Calculated properties

| Formula | Case | Functional | Remark | Result |
|---|---|---|---|---|
| a-SiN₁.₃₃₃ | B interstitial (Bᵢ), mean over sites | HSE06 hybrid DFT | this method missed its lab check in oxides; a learned potential made the glass; only 1 of 6 sites gave a value | vertical level above valence band (charge +1 to +2) -0.40 eV; vertical level below conduction band (charge +1 to +2) 4.31 eV |
| a-Al₂SiO₅ | missing O atom (VO), mean over sites | HSE06 hybrid DFT | this method missed its lab check; a learned potential made the glass; HSE06 spreads holes too much in silica | vertical level above valence band (charge -2 to -1) 3.31 eV; vertical level below conduction band (charge -2 to -1) 2.43 eV |
| a-Si₄N₂O₅ | substitutional Zr impurity at the Si site (ZrSi), mean over sites | HSE06 hybrid DFT | this method missed its lab check in oxides; a learned potential made the glass; HSE06 spreads holes too much in silica; often inside a band | vertical level above valence band (charge 0 to -1) 5.93 eV; vertical level below conduction band (charge 0 to -1) -0.51 eV |
| a-Ga₂O₃ | H interstitial (Hᵢ), mean over sites | HSE06 hybrid DFT | this method missed its lab check; a learned potential made the glass | vertical level above valence band (charge -1 to 0) 0.44 eV; vertical level below conduction band (charge -1 to 0) 3.31 eV |